[DFT-r2SCAN] Ge on the Al sublattice at the Σ5 (310)[001] symmetric tilt GB of θ-phase CuAl2, one solute atom per 0.91 nm² (remark: not checked against measurements): ΔE_seg for the lowest-energy segregation site, bulk CuAl2 substitutional reference (negative = attractive) = -0.17 eV
[DFT-r2SCAN] θ-CuAl₂(001)/WC-type TaN(0001) coincidence interface with Al and Ta terminations respectively, Cl on an Al site, solute occupying the most open Al site, one per 1.08 nm², surface cells matched 3:15, rotated by 15°, TaN strained 0.1% and -3.7% (remark: not checked against measurements; an idealized interface, with no sites tried inside the TaN): segregation energy from substitutional solution in the CuAl2 bulk (negative when the solute is bound) = -0.17 eV
[DFT-r2SCAN] Ti_Al at the Al-terminated θ-CuAl2(001)/O-terminated α-quartz SiO2(0001) coincidence interface, substituting on the most compressed Al site, one solute atom per 1.08 nm², matched at 3:5 surface cells, rotated by 15°, SiO2 strained by 3.5% and -0.4% (remark: not checked against measurements; an idealized interface, with no sites tried inside the SiO2; the partner has distorted): segregation energy from substitutional solution in the CuAl2 bulk (negative when the solute is bound) = -0.04 eV